First-principles data

indium gallium aluminum arsenide In2GaAl3As6 (space group P3m1, No. 156), germanium substituting for indium (site 2 of 2), 1 in every 8 substituted
functional: r2SCAN
remark: doubtful: the moment doesn't fit the electron count, so bands are partly filled on this k-mesh
total spin moment per cell: 0.556 Bohr magnetons
maximum atom-resolved spin moment: 0.082 Bohr magnetons

intermetallic Au3Ag2In2 (space group C2/m, No. 12), (100) facet, film thickness 5.9 Å
functional: PBEsol
nearest-neighbor distance averaged over all atoms: 2.806 Å
film thickness t from the outermost nuclear positions: 4.693 Å
shortest interatomic contact: 2.793 Å

r-TiAl2
functional: revTPSS
density of states N(E) averaged over approximately EF ± 0.4 eV: 0.446 states/eV per atom

Sc2GaAlO6 (space group R-3)
functional: PBEsol
static εr: 16.1

intermetallic Rh2NiZn3 (space group P-3m1, No. 164)
functional: r2SCAN+rVV10
heat of formation: -0.39 eV/atom

rhombohedral MoB2, silver substituting for molybdenum, 1 in every 8 substituted
functional: HISS
density of states N(E) averaged over approximately EF ± 0.4 eV: 0.210 states/eV per atom

CsBeCuS2 (space group Cmme), Mg substituting for Be, 1 in 8
functional: r2SCAN
ΔE_sub: -0.80 eV

BaPtAl2 (space group R3m)
functional: r2SCAN
density of states N(E) averaged over approximately EF ± 0.2 eV: 0.705 states/eV per atom
average Fermi velocity: 3.542 10⁵ m/s

intermetallic Mo3Ir (space group Pm-3n, No. 223), lead substituting for iridium, with 12.5% lead
functional: r2SCAN
density of states N(E) averaged over approximately EF ± 0.4 eV: 0.990 states/eV per atom

intermetallic Au2Ag7InSn2 (space group Amm2, No. 38), neutral silver monovacancy (next to 8 Ag and 4 Au), 36 atoms per supercell
functional: r2SCAN
remark: doubtful
density of states N(E) averaged over approximately EF ± 0.4 eV: 0.293 states/eV per atom

Hf2SnS4Se2 (space group Cm)
functional: r2SCAN+D3(BJ)
remark: doubtful
electron band mass: 0.66 mₑ

Sc4Si3 (space group I-43d), Ge substituting for Si, 1 in 12
functional: rev-vdW-DF2
remark: doubtful: it includes the strain energy of another functional's geometry
ΔE_sub: -0.30 eV

molybdenum vanadium platinum selenide MoVPt2Se8 (space group P2, No. 3), nanosheet, 2-layer
functional: r2SCAN
magnetization M: 0.08 μB per atom

intermetallic FeRhCu2 (space group I-4m2, No. 119), (100) facet, film thickness 7.3 Å
functional: MACE-MPA-0 (machine-learned potential)
surface energy γ: 1.68 J m⁻²

lanthanum tin selenide La2SnSe5 (space group Pbam, No. 55), (100) facet, film thickness 8.1 Å
functional: LDA
remark: doubtful: it includes the strain energy of another functional's geometry
surface energy γ: 0.51 J m⁻²

intermetallic Sc2Co3Pt (space group P63/mmc, No. 194), neutral antisite scandium on the cobalt sublattice, 36 atoms per supercell
functional: PBEsol
density of states N(E) averaged over approximately EF ± 0.4 eV: 0.995 states/eV per atom
electron spin polarization in an energy window around EF: -23.96 %
total spin moment per cell: 12.89 Bohr magnetons
maximum atom-resolved spin moment: 1.078 Bohr magnetons

strontium gold germanide Sr2AuGe3 (space group Fmmm, No. 69), neutral gold monovacancy, 24 atoms per supercell
functional: HSE06
density of states N(E) averaged over approximately EF ± 0.4 eV: 0.220 states/eV per atom

HfWN (space group P3m1)
functional: rev-vdW-DF2
density of states N(E) averaged over approximately EF ± 0.4 eV: 0.370 states/eV per atom

intermetallic RuCo2Ni3Al6 (space group P2/m, No. 10)
functional: PBEsol
average volume per atom: 11.9 A^3/atom

Mn5B2Ge (space group Fmmm), neutral Ge vacancy, 32-atom cell, from the pure elements
functional: PBEsol
defect formation enthalpy ΔHf: 2.76 eV

titanium gallium nitride Ti2GaN (space group P63/mmc, No. 194), tungsten substituting for titanium, 1 in every 16 substituted
functional: HSE06
ΔE_sub: 2.45 eV

intermetallic TaMnPt2 (space group I4/mmm, No. 139), (100) facet, film thickness 3.9 Å
functional: HSE06
remark: doubtful
density of states N(E) averaged over approximately EF ± 0.2 eV: 0.339 states/eV per atom

potassium barium antimonide KBaSb (space group F-43m, No. 216), silicon substituting for antimony, 1 in every 8 substituted
functional: r2SCAN
cell parameter a: 8.215 Å
mean distance between the dopant and its 8 nearest neighbours: 3.508 Å
volumetric strain based on volume per atom: -1.148 %

O3 Si1 Zn1 (space group Ibam, No. 72), iron substituting for silicon, 1 in every 8 substituted
functional: r2SCAN
ΔE_sub: 6.04 eV

Ti2NbAl3 (space group Cmmm), (010) surface, 11.9 Å film
functional: PBEsol
density of states N(E) averaged over approximately EF ± 0.2 eV: 0.758 states/eV per atom

barium gold gallium antimonide Ba2Au4Ga3Sb (space group C222, No. 21), lanthanum substituting for barium, 1 in every 6 substituted
functional: r2SCAN
density of states N(E) averaged over approximately EF ± 0.4 eV: 0.479 states/eV per atom

intermetallic Pt5Ni (space group Cmmm, No. 65)
functional: PBEsol
average volume per atom: 14.3 A^3/atom

intermetallic BaPtSn3 (space group I4mm, No. 107), neutral antisite platinum on the tin sublattice (9-fold site), 25-atom supercell, referenced to the pure elements
functional: PET-MAD-S 1.6 (machine-learned potential)
defect formation enthalpy ΔHf: -0.10 eV

yttrium nickel phosphide YNi4P2 (space group P42/mnm, No. 136), (001) facet, film thickness 8.9 Å
functional: PBEsol
calculated band-gap energy: 0.00 eV

Al1 Ga4 N4 P1 (space group Imm2, No. 44), neutral antisite aluminum on the phosphorus sublattice, 50-atom supercell, referenced to the pure elements
functional: MS-PBEl
remark: doubtful: it includes the strain energy of another functional's geometry
defect formation enthalpy ΔHf: 2.16 eV

TiNb5W2Co4 (space group I4/mmm)
functional: PBEsol
magnetization M: 0.12 μB per atom

barium rhodium germanide BaRhGe3 (space group I4mm, No. 107), (100) facet, film thickness 11.3 Å
functional: HSE06
density of states N(E) averaged over approximately EF ± 0.2 eV: 0.383 states/eV per atom